Computed values

We ran LAK on r2SCAN geometries on a Ga atom (neighbours O at 1.85, 1.87, 1.87 and 1.88 Å; nearest metal In at 2.93 Å; 3.9 Å from the defect) at an O vacancy holding two H (charge +1; as two H on metals; the missing O was bonded to 1 Ga and 2 Zn; nearest metals Zn at 1.8 Å, Ga at 2.2 Å, Zn at 2.5 Å, Zn at 3.3 Å and Ga at 3.7 Å) in a-InGaZnO$_{4}$ at a low density of 5.53 g/cm³ (remark: a learned potential made the glass; the structure isn't a minimum in HSE06; this form is never the stable one in HSE06) and found that its net s spin on the atom (in its PAW sphere) is -0.002 electrons, its net p spin on the atom (in its PAW sphere) is -0.002 electrons and its net d spin on the atom (in its PAW sphere) is 0.002 electrons.